Simulation summary

Within r2SCAN, Ge4LiLu4 [Pnma, no. 62] is found to have a net magnetic moment μ of 0.0 μB/atom. Within phonons at Γ and the response to a field (r2SCAN+rVV10), K2O3Sn [Pnma, no. 62] is found to have an ε_static as supplied to AMSET of 7.6 and an effective polar optical phonon energy of 44 meV. Within r2SCAN, the (001) surface of AlGe3Hf2 [Amm2, no. 38] is found to have an E_surf of 1.2 J m-2. Within r2SCAN, O2Sn3Sr9 [P-3m1, no. 164] is found to have a modulus of rigidity (G) of 32 GPa and a Young's modulus of 76 GPa. Within r2SCAN+rVV10, AuBa2Rh [P6_3/mmc, no. 194] is found to have a transport spin polarisation P_t (negative for minority spin) of 0.00 %, an rms electron velocity at the Fermi level of 3.62 10⁵ m/s, a smallest principal value of the plasma frequency tensor of 1.68 eV, a ρλ product of 54.1 10⁻¹⁶ Ω m², a product of bulk resistivity and mean free path along the most favourable axis of 41.7 10⁻¹⁶ Ω m² and a ρλ along the worst axis of 63.7 10⁻¹⁶ Ω m². The (11-26) surface of CuPt-ordered InSb0.5As0.5 [R3m, no. 160] was studied in r2SCAN+rVV10, where its E_surf equals 0.7 J m-2. As4BeSn2Zn [I-4, no. 82] (temperature: 300, bands: hse06, carriers: electrons, doping: 19) was studied in strained cells' levels (r2SCAN, without spin-orbit coupling), where its deformation potential Ξ of the conduction band equals 4.9 eV. O10Sr5Ta2 [Cmc2_1, no. 36] was studied in r2SCANh, where its net magnetic moment μ equals 0.0 μB/atom. Within Meep, on r2SCAN with the gap of HSE06, O8SnZr3 [P-43m, no. 215] is found to have a wire-grid polarizer extinction ratio at 193 nm of 13.0 dB and a 193 nm transmittance as a wire-grid polarizer of 13 %. Within r2SCAN, for the best-conducting or the mean polarisation, Ir4Si5 [P2_1/m, no. 11] (wavelength: 633, thickness: 10) (remark: above a zero of ε1 at 1.30 eV that is too damped to count) is found to have a lowest plasmon energy (best-conducting or mean polarization) of 22.34 eV. Within r2SCAN, the (0001) surface of In2S3 [R-3c] is found to have a valence band maximum below the vacuum level of 6.9 eV. SnO(SO4) [C2/c] was studied in HSE06, where its calculated direct gap E_g^dir equals 5.01 eV, its density equals 4.11 g/cc and its formation energy with respect to competing phases equals 17 meV per atom. UHfNb2C4 [R3m] was studied in r2SCAN, where its modulus of rigidity (G) equals 157 GPa and its Young's modulus equals 384 GPa. Within r2SCAN, NbSi2Ti2 [P4/mbm, no. 127] is found to have a density of 5.30 g/cc, a formation energy with respect to competing phases of 21 meV per atom, a cohesive energy of 5.82 eV atom⁻¹ and a Fermi-level density of states of 0.45 per eV per atom. Within rev-vdW-DF2, ZrTe5 [Cmcm] is found to have a density of 6.03 g/cc, a formation energy with respect to competing phases of -6 meV per atom and a Fermi-level density of states of 0.05 per eV per atom. In experiments on ZrTe5 (Cmcm), the density is 6.079 g/cm³ (298 K, pycnometry). Within r2SCAN, ScRuGe [P-62m] is found to have a density of 7.52 g/cc, a formation energy with respect to competing phases of -119 meV per atom, a cohesive energy of 5.58 eV atom⁻¹ and a Fermi-level density of states of 0.28 per eV per atom.